Computed values

Task: estimate the DFT (PBEsol) result for Cu$_{4}$TiS$_{4}$ (space group I-42m).
Answer: volume 16.7 Å³ per atom

Task: estimate the DFT (PBEsol) result for Hg7S2Se3Te2 (space group R3m) (on the lattice of Cd7S2Se3Te2).
Answer: lowest optical phonon at the zone centre (negative if imaginary) 11.62 cm⁻¹

Q: What does rev-vdW-DF2 give for La$_{2}$Rh (space group P-3m1)?
A: The lowest optical phonon at the zone centre (negative if imaginary) is 68.26 cm⁻¹.

Task: estimate the r2SCAN0 result for InAl3P2Sb2 (space group Amm2).
Answer: volume 25.5 Å³ per atom

Task: estimate the PET-OMAD-S (machine-learned potential) result for Sr$_{2}$Lu$_{2}$AgAuS$_{6}$ (space group Amm2).
Answer: volume 21.6 Å³ per atom

Task: estimate the DFT (PBEsol) result for CsKCa$_{2}$Sb$_{2}$ (space group P4mm).
Answer: volume 40.1 Å³ per atom

Q: What does DFT-LDA give for W4C3 (space group R3m)?
A: The density of states within about 0.2 eV of the Fermi level is 0.471 states/eV per atom.

Q: What does MS0 give for SnNi$_{3}$Ge$_{2}$ (space group P6/mmm)?
A: The volume is 14.5 Å³ per atom.

Task: estimate the r2SCAN meta-GGA result for KAsF$_{6}$ (space group R-3) (in the KPF$_{6}$ lattice).
Answer: lowest optical phonon at the zone centre (negative if imaginary) 87.77 cm⁻¹, mean electronic relative permittivity 2.028, long-wavelength refractive index (mean over directions) 1.424 and birefringence (extraordinary less ordinary index) 0.012

Task: estimate the DFT (PBEsol) result for TiNi2 (space group Fd-3m) (-0.8% uniaxial strain along [001]).
Answer: lowest optical phonon at the zone centre (negative if imaginary) -40.23 cm⁻¹

Task: estimate the DFT (PBEsol) result for CoMn (space group R-3m).
Answer: density of states within about 0.2 eV of the Fermi level 1.619 states/eV per atom and mean Fermi velocity 2.601 10⁵ m/s

Task: estimate the DFT (PBEsol) result for HfWGa$_{4}$ (space group F-43m).
Answer: Poisson's ratio (Hill average) 0.410, longitudinal speed of sound in a polycrystal 3.923 km/s, transverse speed of sound in a polycrystal 1.535 km/s and elastic Debye temperature 208.1 K